Computed values

NaBa8Al12SbO24 in Pm-3m
functional: r2SCAN
volume: 19.6 Å³ per atom

cubic Dy₂O₃
functional: r2SCAN
elongation of the equilibrium shape: 1
flatness of the equilibrium shape: 1
mean surface energy of the equilibrium shape: 1.10 J/m²
formation energy of a 5 nm particle: -3.765 eV per atom
sphericity of the equilibrium shape: 0.85

NdCu₃Ni₄O₁₂(001) surface in Immm, no. 71
functional: r2SCAN
work function: 4.78 eV

Zn2In4Se7S in R3m
functional: r2SCAN
binding energy of a hydrogen-like donor: 5.3 meV
orbital radius of a hydrogen-like donor: 91.0 Å
static permittivity that screens a point charge: 14.9

SrNiO3 in P63/mmc
functional: r2SCAN+U
bulk modulus: 138 GPa

PaCo(010) surface in Cmcm, no. 63, no spin
functional: r2SCAN+rVV10
work function: 4.00 eV

Ca₅LaCoGe₅(001) surface in P2₁/m, no. 11
functional: r2SCAN
ionization potential: 2.47 eV

AgBiCu₂₃As₇S₃₂ in P4̄2m, no. 111
functional: r2SCANh
density: 4.67 g/cm³
energy above competing phases: 16 meV/atom